First-principles data

Calculations on a Ru atom (bonded to 7 C, and to N and Si of the surface) of intact adsorbed RuCp2 on clean β-Si3N4(0001) surface (adsorbed at a surface density of 0.67 × 10¹⁴ per cm²) with HSE06 ΔSCF on r2SCAN+rVV10 geometries (remark: not checked against measurements; the surface is metastable, as it has a lower form; partly dissociated, with a bond stretched by over 18%; less sure, as electrons probably drifted into a level that the hole pulls down; less sure for a transition metal in a compound) yield a core-level Ru 3d5/2 binding-energy shift (relative to Ru bonded to 10 C in gaseous RuCp2) of 0.95 eV.
Calculations on a Ru atom (bonded to 5 O, and to 2 Ru of the surface) of intact adsorbed Ru(acac)3 on clean (0001) surface of ruthenium (adsorbed at a surface density of 0.63 × 10¹⁴ per cm²) with PBEsol ΔSCF on r2SCAN+rVV10 geometries (remark: not checked against measurements; partly dissociated, with a bond stretched by over 18%; less sure for a transition metal in a compound) yield a core-level Ru 3d5/2 binding-energy shift (relative to Ru bonded to 10 C in gaseous RuCp2, after adding the adsorbate-free surface's work function) of 0.00 eV.